Calculations on orthorhombic Sr3Pt4Sb4 (space group Immm, No. 71) with r2SCAN+rVV10 yield an electrons per atom (filled shells, Pt 5d) of 9.2, a band centre from the Fermi level (filled shells, Pt 5d) of -3.38 eV, an electrons per atom (filled shells, Sb 5s) of 1.7, a band centre from the Fermi level (filled shells, Sb 5s) of -9.81 eV, an electrons per atom (filled shells, Sb 5p) of 3.8 and a band centre from the Fermi level (filled shells, Sb 5p) of -3.52 eV.

Calculations on C18H20CuN6O8 (space group P-1) with DFT-HSE06 yield a sizes of the largest moments within atomic spheres (Cu) of 0.78 μB.

Calculations on trigonal Fr3V3O8 (space group P-3m1, No. 164) with r2SCAN+U yield a volume of 18.0 Å³ per atom.

With r2SCAN+rVV10, we obtain for monoclinic Tl3CmCl6 (space group P21/c, No. 14) a mean Bader charge (Tl) of 0.76 e, a mean Bader charge (Cm) of 2.05 e and a mean Bader charge (Cl) of -0.72 e.